First-principles data

According to r2SCAN+U, FePdPt2O6 (space group Cmmm, no. 65) has a ratio of bulk modulus to shear modulus of 2.84, a longitudinal sound velocity of 5.74 km s⁻¹, a shear-wave speed cs of 2.81 km s⁻¹, an average elastic wave velocity vm of 3.16 km s⁻¹, a θD of 420 K and a minimum phonon thermal conductivity of 1.3 W/m-K.